Simulation summary

We ran DFT (r2SCAN) on Al$_{3}$Hf$_{5}$ (P6$_{3}$/mcm, No. 193) and found that its magnetization M is 0.07 μB per atom.
When Mn$_{2}$Sr$_{2}$O$_{5}$ (Ima2, No. 46) is calculated with r²SCAN+U, the magnetization M is 0.00 μB per atom.
We ran DFT (PBE) on LaAuSb2 (P4/nmm) and found that its magnetization M is 0.00 μB per atom.
We ran DFT (r2SCAN) on CaCo2Ni3P3 (Cmcm) and found that its magnetization M is 0.00 μB per atom.
We ran DFT (PBE) on Ni$_{11}$CeSb (Imm2, No. 44) and found that its magnetization M is 0.12 μB per atom.
We ran r²SCAN+rVV10 on Ni2GeF8 (C2/m) and found that its magnetization M is 0.00 μB per atom.
When Fe$_{2}$Cu$_{2}$Sr$_{4}$O$_{9}$ (C2/m, No. 12) is calculated with r²SCAN+rVV10, the magnetization M is 0.00 μB per atom.
When V4Cr2C3H3 (C2/m) is calculated with DFT (r2SCAN), the magnetization M is 0.00 μB per atom.
When Co$_{3}$CaO$_{6}$ (P$\bar{6}$, No. 174) is calculated with r²SCAN+U, the magnetization M is 0.00 μB per atom.
We ran DFT (PBE) on Ta7Re3Ni6B2 (Amm2) and found that its magnetization M is 0.00 μB per atom.
We ran DFT (r2SCAN) on NiRb$_{2}$P$_{2}$ (Cmcm, No. 63) and found that its magnetization M is 0.00 μB per atom.
We ran DFT (r2SCAN) on WUO$_{6}$ (R$\bar{3}$, No. 148) and found that its magnetization M is 0.00 μB per atom.
We ran DFT (r2SCAN) on YLa$_{3}$Cs$_{2}$Cl$_{14}$ (Cmcm, No. 63) and found that its magnetization M is 0.00 μB per atom.
When IrPtF$_{8}$ (P2$_{1}$, No. 4) is calculated with DFT (PBE), the magnetization M is 0.00 μB per atom.
We ran DFT (r2SCAN) on Ni$_{2}$KTe$_{2}$ (I4/mmm, No. 139) (remark: the magnetic order is undecided) and found that its magnetization M is 0.00 μB per atom.
We ran DFT (r2SCAN) on fcc Fe$_{23}$B$_{6}$ and found that its magnetization M is 1.98 μB per atom.
We ran DFT (r2SCAN) on CuCsBr$_{3}$ (Pm$\bar{3}$m, No. 221) and found that its magnetization M is 0.00 μB per atom.
When CoV$_{5}$Zr$_{3}$ (Imma, No. 74) is calculated with DFT (r2SCAN) (remark: the magnetic order is undecided), the magnetization M is 0.15 μB per atom.
When ilmenite-type CaPbO3 (R-3) is calculated with DFT (PBE), the magnetization M is 0.00 μB per atom.
When Cs2PbCl4 (I4/mmm) is calculated with hybrid DFT (HSE06), the magnetization M is 0.00 μB per atom.
When CoSiO3 (R-3) is calculated with r²SCAN+U, the magnetization M is 0.00 μB per atom.
We ran DFT (PBE) on GaRb$_{5}$Se$_{4}$ (P2$_{1}$/m, No. 11) and found that its magnetization M is 0.00 μB per atom.
We ran r²SCAN+U on Na2VF6 (P-31m) (remark: the magnetic order is undecided) and found that its magnetization M is 0.11 μB per atom.
We ran DFT (PBE) on AlSb and found that its magnetization M is 0.00 μB per atom.